Computed values

formula; case; functional; remark; intrinsic-atomic-orbital (IAO) charge of Si (ground state) [e]
SiO2 on (111) silicon; "Si atom (bonded to 3 O at 1.62 to 1.66 Å and 1 Si at 2.55 Å; 1.4 Å from the defect's centre; 5.1 Å into the amorphous SiO2 from the interface) at an O vacancy (charge 0; 3.8 Å into the amorphous SiO2 from the interface) in a stack"; DFT-HSE06; one small model of the interface; 1.40